Ti$_{4}$Mo$_{4}$C$_{3}$N$_{5}$ (space group P3m1), tungsten replacing molybdenum (W$_\text{Mo}$) (site 2 of 4), with 25% tungsten
functional: HSE06
density of states within about 0.4 eV of the Fermi level: 0.360 states/eV per atom

ZnBi2F12, O substituting for F (site 2 of 6) in a sheet, 2.78% O
functional: HSE06
ionization energy: 11.43 eV

ErTiSi (space group P4/nmm)
functional: HSEsol
magnetic moment: 1.40 μB per atom

La2MnRh4B4 (space group C2/m)
functional: PBEsol+DMFT
largest lasting moment of a d shell in the paramagnet: 1.977 μB
largest instantaneous moment of a d shell: 2.569 μB

TaNb2WSe8 (space group Pmm2), neutral Nb vacancy (site 1 of 2), 48-atom cell, from the pure elements
functional: r2SCAN+D3(BJ)
formation energy: 4.67 eV

Sr$_{2}$HgAsSb (space group Cmc2$_{1}$)
functional: MACE-MPA-0 (machine-learned potential)
formation energy: -0.82 eV per atom

NbAu$_{2}$ (space group I4/mmm), (001) surface, 18.1-Å-thick slab
functional: rVV10+SOC
density of states within about 0.2 eV of the Fermi level: 0.781 states/eV per atom

Ta$_{4}$Rh$_{3}$ (space group P6/mmm), neutral oxygen at an interstitial site (O$_\text{i}$), 28-atom supercell
functional: r²SCAN
remark: doubtful: the average over energy may be far from the value at the Fermi level itself, and can even change the other way
density of states within about 0.4 eV of the Fermi level: 0.637 states/eV per atom

NbSnS$_{2}$Se$_{2}$ (space group C2/m), sheet, 2L
functional: rev-vdW-DF2
density of states within about 0.2 eV of the Fermi level: 0.434 states/eV per atom

rock-salt thorium monocarbide, (001) surface, 10.6-Å-thick slab
functional: HSE06
remark: doubtful
work function: 3.09 eV

TiCr$_{6}$P$_{4}$ (space group P$\bar{6}$m2), neutral phosphorus-site vacancy (V$_\text{P}$) (9-fold site), 33-atom supercell
functional: PBEsol
density of states within about 0.4 eV of the Fermi level: 0.990 states/eV per atom
spin polarisation near the Fermi level: 0.14 %
net spin moment of the cell: 1.182 μB
largest spin moment on one atom: 0.389 μB

Mg5S4Se (space group I4/mmm), Au substituting for Mg (next to 2 S and 4 Se), 1 in 25
functional: HSE06
remark: doubtful
net spin moment of the cell: 0.500 μB
largest spin moment on one atom: 0.145 μB

BaIrSbO$_{6}$ (space group P312), (11$\bar{2}$0) surface, 5.3-Å-thick slab
functional: HSE06
calculated smallest direct gap: 2.416 eV
largest spin moment on one atom: 0.000 μB

Zr$_{6}$MnIn$_{2}$ (space group P$\bar{6}$2m), neutral manganese on the indium site (Mn$_\text{In}$), relative to the pure elements, supercell of 27 atoms
functional: PBEsol
formation energy: 1.59 eV

BaAg$_{2}$GeS$_{4}$ (space group I222), (001) surface, 11.9-Å-thick slab
functional: LDA
calculated smallest direct gap: 1.070 eV

CaLaPdAu (space group F-43m), (110) surface, 12.7 Å film
functional: r²SCAN
remark: doubtful
density of states within about 0.2 eV of the Fermi level: 0.728 states/eV per atom

MgMoN$_{2}$ (space group P6$_{3}$/mmc), gold replacing molybdenum (Au$_\text{Mo}$), substitution level 1/8
functional: PBEsol
substitution energy: 9.07 eV

Ga$_{5}$Al$_{2}$P$_{4}$Sb$_{3}$ (space group Cm), sulfur replacing antimony (S$_\text{Sb}$) (site 2 of 3), substitution level 1/9
functional: PBEsol
calculated gap between filled and empty levels: 0.000 eV

Mg$_{2}$InGa (space group P4/mmm)
functional: HSE06
remark: doubtful: differences from other cells or methods may come from unequal k-meshes, smearings or other settings
density of states within about 0.4 eV of the Fermi level: 0.306 states/eV per atom

Y$_{3}$CuAl$_{5}$, (10-10) film, around 12 Å in thickness, indices relative to the ordered structure's axes, outermost Y exchanged for Lu
functional: PBEsol
density of states within about 0.2 eV of the Fermi level: 0.474 states/eV per atom

Y2RuF2(101) surface (space group I4/mmm, No. 139), 13.5-Å-thick slab
functional: PBEsol
surface energy: 1.11 J/m²

PtCuZn3 (space group C2/c)
functional: r²SCAN
lattice constant a: 4.570 Å
lattice constant b: 13.57 Å
lattice constant c: 4.556 Å

In$_{8}$GaBi$_{2}$ (space group Immm), (001) surface, 8.1-Å-thick slab
functional: HSE06
work function: 4.19 eV

Zr2TiNb3N6 (space group P3m1), neutral Zr vacancy (site 1 of 2), 48-atom cell
functional: r²SCAN
mean outward shift of the defect site's first shell of neighbours: 0.055 Å
largest shift of a host atom: 0.061 Å

beta-cristobalite SiO2 (space group I-42d)
functional: PBEsol
formation energy: -2.89 eV per atom
measured: SiO2 (alpha, P3121): formation enthalpy = -910.94 kJ/mol (298 K)

niobium arsenide (NbAs) (space group I4$_{1}$md), platinum replacing arsenic (Pt$_\text{As}$), substitution level 1/18
functional: r²SCAN
remark: doubtful
substitution energy: 2.55 eV

Co3NiO8 (space group R-3m), sheet, 2 layers
functional: r2SCAN-L
magnetic moment: 0.25 μB per atom

NbW$_{3}$Se$_{5}$Te$_{3}$ (space group Cm)
functional: r2SCAN-L
density of states within about 0.4 eV of the Fermi level: 0.433 states/eV per atom

BaPtAl$_{2}$ (space group R3m), (11$\bar{2}$0) surface, 4.4-Å-thick slab
functional: r²SCAN
work function: 3.12 eV

Sr2FeRuO6 (space group Fm-3m)
functional: r²SCAN
transverse speed of sound in a polycrystal: 3.997 km/s
elastic Debye temperature: 576.1 K

CaIrIn$_{4}$ (space group Pmma), (001) surface, 22.3-Å-thick slab
functional: LDA
density of states within about 0.2 eV of the Fermi level: 0.397 states/eV per atom

ZnGa$_{4}$Al$_{5}$ (space group P2/m)
functional: HSE06
remark: doubtful: it includes the strain energy of another functional's geometry
formation energy: 0.06 eV per atom